Task: estimate the r²SCAN result for the recoil ejection of SiF2 from the surface of α-quartz SiO2(0001) with 9.7 F per nm² (entire SiF2 fragment knocked perpendicularly away from the surface, initially held by 2 Si–O bonds with its Si atom 1.29 Å lower than the highest atom, lateral cell area 1.44 nm², 0 K) (remark: not checked against measurements).
Answer: energy to remove a neutral SiF2 fragment to infinity without any relaxation 10.53 eV

Task: estimate the r²SCAN result for the recoil ejection of SiCl from the surface of Cl-terminated Si0.5Ge0.5(100)-(2×1) (one Cl per dimer atom) (entire SiCl fragment knocked perpendicularly away from the surface, initially held by 3 Si–Ge bonds with its Si atom 2.03 Å lower than the highest atom, lateral cell area 1.22 nm², 0 K) (remark: not checked against measurements).
Answer: energy to remove a neutral SiCl fragment to infinity without any relaxation 5.61 eV

Q: What does RPBE on r2SCAN geometries give for the recoil ejection of F from the surface of Si(111), with one H on each top Si atom, then modified (H replaced by F: 2.6 per nm²) (kick along the outward normal to the F atom, which has 1 F-Si bond to the surface and is outermost, 1.15 nm² cell at 0 K) (remark: the same calculation in r2SCAN missed its lab check on differences between elements' cohesive energies)?
A: The energy to remove a neutral F atom to infinity without relaxation is 5.58 eV.

Q: What does r2SCAN+rVV10 on r2SCAN geometries give for the recoil ejection of N from the surface of rearranged form of bare β-Si3N4(0001) (N atom 0.46 Å below the topmost atom, with 3 N-Si bonds to the surface, recoil along the outward surface normal, 1.50 nm² cell, 0 K) (remark: not checked against measurements)?
A: The energy to remove a neutral N atom to infinity without relaxation is 9.41 eV.

Q: What does r2SCAN+rVV10 on r2SCAN geometries give for the recoil ejection of HfF from the surface of amorphous HfO2 with 6.7 OH per nm², then modified (OH replaced by F: 0.8 per nm²) (entire HfF fragment knocked perpendicularly away from the surface, initially held by 6 Hf–O bonds with its Hf atom 1.67 Å lower than the highest atom, lateral cell area 1.19 nm², 0 K) (remark: not checked against measurements; a learned potential made the glass)?
A: The energy to remove a neutral HfF fragment to infinity without any relaxation is 20.67 eV.

Q: What does PBEsol on r2SCAN geometries give for the recoil ejection of Cl from the surface of initially bare Ru(0001), then modified (added Cl: 1.3 per nm²) (kick along the outward normal to the Cl atom, which has 3 Cl-Ru bonds to the surface and is outermost, 0.76 nm² cell at 0 K) (remark: the same calculation in r2SCAN missed its lab check on differences between elements' cohesive energies)?
A: The energy to remove a neutral Cl atom to infinity without relaxation is 4.28 eV.

Q: What does r2SCAN+rVV10 on r2SCAN geometries give for the recoil ejection of Cl from the surface of Cl/W(110) at a coverage of 1.2 atoms/nm² (T = 0 K, cell area A = 0.85 nm², outward recoil ⊥ surface, outermost Cl bound to 3 substrate W atoms) (remark: the same calculation in r2SCAN missed its lab check on differences between elements' cohesive energies)?
A: The energy to remove a neutral Cl atom to infinity without relaxation is 4.43 eV.

Task: estimate the r²SCAN result for the recoil ejection of AlF from the surface of fluorinated α-Al2O3(1-102), with 8.2 terminal F and 8.2 bridging F per nm² (kick along the outward normal to the group AlF as a whole with ligands that it shared with its neighbours, which has 5 Al-O and 2 F-Al bonds to the surface and whose Al lies 3.19 Å below the highest atom, 1.22 nm² cell at 0 K) (remark: not checked against measurements).
Answer: energy to remove a neutral AlF fragment to infinity without any relaxation 14.90 eV